According to r²SCAN+U, monoclinic GaFePbO4 (space group C2) has a magnetic moment per atom of 0.0 μB/atom.